Computed values

r²SCAN run on AlZnScY [F-43m, no. 216] finished: G = 46.9 GPa, elastic modulus (E) = 116 GPa, Poisson's ratio ν = 0.23, theoretical density = 4.47 g/cm³, bulk modulus B = 72.7 GPa, A^U = 1.8
r²SCAN run on PaO2 [Fm-3m] finished: G = 111 GPa, elastic modulus (E) = 284 GPa, Poisson's ratio ν = 0.28, theoretical density = 10.9 g/cm³, bulk modulus B = 220 GPa, A^U = 0.26; vs observed: density 10.45 g/cm³ (298 K)
r²SCAN run on FeMnSi [P3m1, no. 156] finished: G = 147 GPa, elastic modulus (E) = 346 GPa, Poisson's ratio ν = 0.18, theoretical density = 7.21 g/cm³, bulk modulus B = 178 GPa, A^U = 0.23
r²SCAN run on Al3HfSc12 [P4/mmm, no. 123] finished: G = 41.4 GPa, elastic modulus (E) = 102 GPa, Poisson's ratio ν = 0.24, theoretical density = 3.69 g/cm³, bulk modulus B = 64.5 GPa, A^U = 0.85
r2SCAN+rVV10 run on C7H11N3O5 [P2_1, no. 4] finished: G = 6.0 GPa, elastic modulus (E) = 16.1 GPa, Poisson's ratio ν = 0.34, theoretical density = 1.67 g/cm³, bulk modulus B = 15.5 GPa, A^U = 2.7
r²SCAN run on LaY2InN [P4/mmm] finished: G = 57.3 GPa, elastic modulus (E) = 140 GPa, Poisson's ratio ν = 0.22, theoretical density = 6.16 g/cm³, bulk modulus B = 82.8 GPa, A^U = 0.16
r²SCAN run on V3Nb3Sb2 [R32, no. 155] finished: G = 83.3 GPa, elastic modulus (E) = 216 GPa, Poisson's ratio ν = 0.30, theoretical density = 8.40 g/cm³, bulk modulus B = 180 GPa, A^U = 0.33
r²SCAN run on SnIrTm [P-62m, no. 189] finished: G = 48.3 GPa, elastic modulus (E) = 130 GPa, Poisson's ratio ν = 0.34, theoretical density = 13 g/cm³, bulk modulus B = 133 GPa, A^U = 1.0
r²SCAN run on Pd6Cu5Ga [Cmmm] finished: G = 56.3 GPa, elastic modulus (E) = 152 GPa, Poisson's ratio ν = 0.35, theoretical density = 10.6 g/cm³, bulk modulus B = 174 GPa, A^U = 3.0
r2SCAN+rVV10 run on La6FeBi2 [Fm-3m] finished: G = 15.2 GPa, elastic modulus (E) = 40.6 GPa, Poisson's ratio ν = 0.34, theoretical density = 7.88 g/cm³, bulk modulus B = 42.2 GPa, A^U = 0.67
r2SCAN+rVV10 run on C9H4Cl6O4 [P21] finished: G = 7.1 GPa, elastic modulus (E) = 17.8 GPa, Poisson's ratio ν = 0.25, theoretical density = 1.94 g/cm³, bulk modulus B = 11.4 GPa, A^U = 1.1
r²SCAN run on Y2NS [R-3m, no. 166] finished: G = 84.5 GPa, elastic modulus (E) = 207 GPa, Poisson's ratio ν = 0.23, theoretical density = 5.24 g/cm³, bulk modulus B = 126 GPa, A^U = 0.25
r²SCAN run on Ti3GaC [Cmcm] finished: G = 115 GPa, elastic modulus (E) = 277 GPa, Poisson's ratio ν = 0.21, theoretical density = 5.33 g/cm³, bulk modulus B = 155 GPa, A^U = 0.15
r²SCAN run on Ta4AlC2S [P-6m2] finished: G = 122 GPa, elastic modulus (E) = 306 GPa, Poisson's ratio ν = 0.25, theoretical density = 12 g/cm³, bulk modulus B = 206 GPa, A^U = 0.35
r²SCAN run on Cs2H2P2O7 [C2/c] finished: G = 9.9 GPa, elastic modulus (E) = 26.2 GPa, Poisson's ratio ν = 0.32, theoretical density = 3.54 g/cm³, bulk modulus B = 23.9 GPa, A^U = 1.1
r2SCAN+rVV10 run on SnHgRb2Te4 [I-42m, no. 121] finished: G = 11.8 GPa, elastic modulus (E) = 29.5 GPa, Poisson's ratio ν = 0.25, theoretical density = 5.80 g/cm³, bulk modulus B = 19.9 GPa, A^U = 0.20